Pd2Au6Al, slab cut parallel to the (100) plane, approximately 14 Å thick, indexed in the ordered unit cell, with Pt on the outermost Au sites by r2SCAN meta-GGA → WF 5.1 eV